DFT results

crystal  system  theory  remark  result
otherwise H-terminated Si(001)-(2×1)  reaction SnH3* → SnH* + H2(g) (elimination from an adsorbed fragment; the group's H leaves with one of its own H atoms) at the two atoms of one dimer (Si-SnH3 and Si-H), 2.36 nm² cell  ωB97M-V//r2SCAN+rVV10  not checked against measurements; a higher saddle may lie on the way; a lower path may exist; the surface rearranged as it relaxed  forward activation energy 1.56 eV; reverse barrier height with respect to the products in their adsorbed state 0.93 eV
alpha-cristobalite SiO2 (101) surface, single silanol coverage 4.9 /nm²  reaction O-MoCl4* + H2O → O-MoCl3(OH)* + HCl (co-reactant's ligand exchange; following O-H* + MoCl5 → O-MoCl4* + HCl; the grafted Mo is bonded to one O of the surface), 1.63 nm² cell  RPBE//r2SCAN+rVV10  r2SCAN+rVV10 missed its lab check on barriers; a lower path may exist  activation energy from the adsorbed state 0.86 eV; TS energy vs. separated reactants 0.48 eV; reverse barrier height with respect to the products in their adsorbed state 0.38 eV; overall energy barrier including desorption (largest rise from any state to a later one) 0.86 eV
Si(001)-(2×1)-H surface  reaction GeH2(g) + H* → GeH3* (insertion in a surface bond) at a surface Ge atom next to Si, 2.36 nm² cell  rev-vdW-DF2//r2SCAN+rVV10  not checked against measurements  activation energy from the adsorbed state 0.16 eV; TS energy vs. separated reactants -0.83 eV; energy barrier of the reverse step 1.29 eV
(0001) surface of β-Si3N4 with 6.0 OH and 6.0 NH groups per square nanometre  reaction O-H* + Hf(MeCp)2Me2 → O-Hf(MeCp)Me2* + MeCpH (Hf(MeCp)2Me2 = dimethylbis(methylcyclopentadienyl)hafnium), 1.50 nm² cell  rev-vdW-DF2//r2SCAN+rVV10  r2SCAN+rVV10 missed its lab check on barriers; a lower path may exist; the slab has a lower form  activation barrier from the adsorbed state 1.61 eV; apparent activation energy relative to the separated reactants 0.96 eV